Calculated properties

Within r2SCAN, monoclinic Y4Ge (P2_1/c) (no spin) is found to have an enthalpy of formation of -0.41 eV atom⁻¹.
orthorhombic Li13Ti15C135 (Cmmm) was studied in r2SCAN, where its enthalpy of formation equals -0.16 eV atom⁻¹.
orthorhombic HgIn2GeAs4 (Pmn2_1) was studied in r2SCAN, where its enthalpy of formation equals -0.18 eV atom⁻¹.
Within r2SCAN+U, BaTi2O4 (Amm2) is found to have an enthalpy of formation of -3.16 eV atom⁻¹.
Within PBEsol, hexagonal La4Cu3In5 (P-6m2) is found to have an enthalpy of formation of -0.39 eV atom⁻¹.
orthorhombic Fe2CoIr3 (Cmmm) was studied in r2SCAN, where its enthalpy of formation equals -0.10 eV atom⁻¹.
Within r2SCAN+rVV10, triclinic Cu4Bi2O (P1) is found to have an enthalpy of formation of -0.27 eV atom⁻¹.
TiPtCu2 (P21/m) was studied in r2SCAN, where its enthalpy of formation equals -0.52 eV atom⁻¹.
Within r2SCAN+rVV10, CuCo(SCN)4 (P2/m) is found to have an enthalpy of formation of 0.19 eV atom⁻¹.
Sr3Cr2O7 (I4/mmm) was studied in r2SCAN+U, where its enthalpy of formation equals -2.74 eV atom⁻¹.
Within r2SCAN+U, triclinic CoPd2ZrO6 (P1) is found to have an enthalpy of formation of -1.69 eV atom⁻¹.
Within r2SCAN+rVV10, tetragonal Cu2MgGeTe4 (I-42m) is found to have an enthalpy of formation of -0.31 eV atom⁻¹.
Ag2TiSnO6 (Cmmm) was studied in r2SCAN+rVV10, where its enthalpy of formation equals -1.57 eV atom⁻¹.
Mn3Co8Si5 (Pm-3m) was studied in r2SCAN, where its enthalpy of formation equals -0.48 eV atom⁻¹.
Within r2SCAN+rVV10, monoclinic BiAsS3 (P2_1/c) is found to have an enthalpy of formation of -0.31 eV atom⁻¹.
Within r2SCAN, monoclinic Ca4YAl5O10 (P2_1/c) (no spin) is found to have an enthalpy of formation of -2.97 eV atom⁻¹.
monoclinic MgRu3Sb3 (P2/m) was studied in r2SCAN+rVV10, where its enthalpy of formation equals -0.17 eV atom⁻¹.
Within r2SCAN, cubic LaRhB (P2_13) is found to have an enthalpy of formation of -0.55 eV atom⁻¹.
Within r2SCAN, BaHfWO6 (P312) is found to have an enthalpy of formation of -3.10 eV atom⁻¹.
monoclinic Nb2VO7 (Cc) was studied in r2SCAN+U+rVV10, where its enthalpy of formation equals -2.79 eV atom⁻¹.
Within r2SCAN, Sr3MgSi8 (P-3m1) is found to have an enthalpy of formation of -0.26 eV atom⁻¹.
monoclinic ZnCr2ZrSe6 (Cm) was studied in r2SCAN+rVV10, where its enthalpy of formation equals -1.06 eV atom⁻¹.
Within r2SCAN+U, orthorhombic ScGaTiO5 (Pnma) (no spin) is found to have an enthalpy of formation of -3.12 eV atom⁻¹.
Within r2SCAN, rhombohedral MgReF6 (R-3) is found to have an enthalpy of formation of -2.91 eV atom⁻¹.
Ba3Ca2O5 (P4) was studied in r2SCAN, where its enthalpy of formation equals -2.84 eV atom⁻¹.
monoclinic Ni2In2O5 (C2/c) was studied in r2SCAN+U, where its enthalpy of formation equals -1.51 eV atom⁻¹.
Within PBEsol, tetragonal Co3Cu5 (P4/mmm) is found to have an enthalpy of formation of 0.06 eV atom⁻¹.
triclinic FeSnSe2O6 (P-1) was studied in r2SCAN+U+rVV10, where its enthalpy of formation equals -1.28 eV atom⁻¹.
monoclinic Ta3Sb4 (C2/m) was studied in r2SCAN+rVV10, where its enthalpy of formation equals -0.11 eV atom⁻¹.
Within r2SCAN+U, monoclinic LaV3O6 (C2/m) is found to have an enthalpy of formation of -2.74 eV atom⁻¹.
Within r2SCAN, triclinic BaAlO2(O2) (P-1) is found to have an enthalpy of formation of -2.42 eV atom⁻¹.
monoclinic WSi2O7 (C2) was studied in r2SCAN+rVV10, where its enthalpy of formation equals -2.75 eV atom⁻¹.